DFT results

When As2Cs5Cu (R-3m, no. 166) is calculated with PET-OMat-S (machine-learned potential), the bulk modulus is 14 GPa. We ran SevenNet-0 (machine-learned potential) on InO4Zn3 (I-42m, no. 121) and found that its bulk modulus is 112 GPa. We ran PET-OMAD-S+D3(BJ) (machine-learned potential) on CaTl2O2 (R-3m) and found that its bulk modulus is 56 GPa. We ran SevenNet-0 (machine-learned potential) on Mg3Sc4Ru (P4/mmm) (remark: doubtful: it relaxed to a cell whose proportions differ from the given one's by over 8%) and found that its bulk modulus is 65 GPa. We ran r²SCAN on La2AuZnSi2 (P-6m2) and found that its bulk modulus is 87 GPa. When Ir4BiSb3P4 (P1) is calculated with PET-OMat-S (machine-learned potential), the bulk modulus is 143 GPa. We ran GGA-PBEsol on CuMo3Nb3Ru (Pmm2, no. 25) and found that its bulk modulus is 235 GPa. We ran MACE-MPA-0 (machine-learned potential) on BGaLi2Te4 (I-4, no. 82) and found that its bulk modulus is 29 GPa. We ran PET-OMAD-S (machine-learned potential) on ordered W0.5Mo0.5PtAl2 (Pmmm, no. 47) and found that its bulk modulus is 191 GPa. We ran HSE06 on CHfInTi2 (P4/mmm, no. 123) and found that its bulk modulus is 160 GPa. We ran GGA-PBEsol on Hf2MoN3 (Immm, no. 71) and found that its bulk modulus is 300 GPa. We ran GGA-PBEsol on ordered Mg0.25Zn0.5Cd0.25Te (Pm, no. 6) and found that its bulk modulus is 43 GPa.